an optimally tuned hybrid (PBE-based, with a spin-orbit correction) predicts that Li3Ba2AgTe4 (Pmc21) has a calculated E_g,dir − E_g,fund (OT hybrid functional) of 0.00 eV. Boltzmann equation in r²SCAN gives In16O17 (Amm2) a proportion of κ_L due to wave-like phonon tunnelling at 300 K (Boltzmann equation, r2SCAN) of 3.82 %, a ⟨Γ/ω⟩ (phonon BTE, r2SCAN, 300 K) of 1.89 % and a Tr(κ_L)/3 at 300 K from DFT (r2SCAN) and the Boltzmann transport equation of 13.18 W/m·K. r²SCAN+rVV10 gives La1 Rb1 S3 Tl2 (P2₁/m) a shear modulus μ of 11.1 GPa and an E of 28.5 GPa. DFT (r2SCAN) predicts that B4 Ba1 Hf2 O12 Pb1 (R-3c) has a volume of 12.7 A^3/atom. DFT (r2SCAN) gives Hf3TiN4 (R-3m) a shear modulus μ of 175 GPa and an E of 433 GPa. Boltzmann equation in r²SCAN+rVV10, with Li's mass set to 23 predicts that LiScS2 (P3m1) (temperature: 300, grain: 20, mass of: Li, mass: 23.0) has a direction-averaged κ_L (20 nm grains, 300 K, r²SCAN phonon BTE, one element's mass changed) of 3.06 W/m·K. the Boltzmann equation for a metal (on r²SCAN's electron-phonon coupling, with PBEsol's spin-orbit correction) predicts that Bi1 In3 Te2 (I4/mmm) has an electron λ_mfp (300 K, r2SCAN, any SOC correction applied) of 6.7 nm, a resistivity due to phonon scattering at 300 K, calculated with the r2SCAN functional and any correction for spin-orbit interaction of 29.90 μΩ-cm, a 300 K resistivity of 8-nm-wide square nanowires from r2SCAN, corrected for spin-orbit interaction where applicable of 41.3 μΩ-cm, a Drude momentum relaxation time of electrons at 300 K in r2SCAN, with any spin-orbit coupling correction included of 5.9 fs, a ρ_max/ρ_min over crystal directions of 1.78 and an electrical resistivity due to phonon scattering at 300 K along the least resistive direction of 25.52 μΩ-cm. r²SCAN+rVV10 gives ordered InAs₀.₆P₀.₄ (R3m) a shear modulus μ of 31 GPa and an E of 79 GPa. PBEsol, with independent particles gives C2 Hf1 Ta1 (R-3m) (gap: HSE06) a thickness needed to block 193 nm light to OD 3 of 47 nm, a n (film, λ = 193 nm) of 2.19 and a film k at 193 nm of 2.21. time-dependent r²SCAN predicts that Al3 S6 Si1 (P-6) has an energy loss at the strongest EEL peak by time-dependent density functional theory of 18.3 eV. DFT (r2SCAN) gives Al6 Ga1 K1 (R-3m) a theoretical density of 2.40 g/cm^3, a formation energy with respect to competing phases of 81 meV atom⁻¹, a cohesive energy E_c of 3.13 eV atom⁻¹ and a DOS(E_F) of 0.11 per eV per atom. perturbation theory (r²SCAN) predicts that CdTe2 (Pa-3) (temperature: 600, bands: hse06, carriers: electrons, doping: 19) has an AMSET input high-frequency relative permittivity of 12.6.